Y3NbO7 (space group C222_1, no. 20) (at 300 K) was studied in r²SCAN, where its percentage ratio of third-order to harmonic forces under classical thermal sampling equals 14, its 100 × τ_4ph⁻¹/τ_total⁻¹ for heat-carrying modes equals 25 and its percentage contribution of tunneling to thermal conductivity equals 33.
cubic TmH2 was studied in r²SCAN, where its Drude plasma frequency equals 5.1 eV, its rms Fermi velocity equals 0.75 ×10⁶ m/s, its logarithmic average phonon frequency ω_log equals 25 meV, its Allen–Dynes root-mean-square phonon frequency ω_2 equals 68 meV, its product λ⟨ω²⟩ of electron-phonon coupling strength and mean-square phonon energy equals 1500 meV² and its phonon energy ħω where cumulative λ(ω) reaches λ/2 equals 15 meV.
Within HSE06+SOC, electron transport in La3YS6 (space group R-3, no. 148) is found to have a Seebeck coefficient α for a doping density of 1e+18/cm³ at 600 K of -727 μV/K, a Seebeck coefficient α for a doping density of 1e+19/cm³ at 600 K of -529 μV/K, a Seebeck coefficient α for a doping density of 1e+20/cm³ at 600 K of -330 μV/K and a Seebeck coefficient α for a doping density of 1e+21/cm³ at 600 K of -127 μV/K.
Within r²SCAN, BaMg2(PO4)2 (space group R-3, no. 148) (at 300 K) is found to have a frequency below which phonons contribute 50% of κ_L of 108 cm^-1 and a frequency below which phonons contribute 90% of κ_L of 346 cm^-1.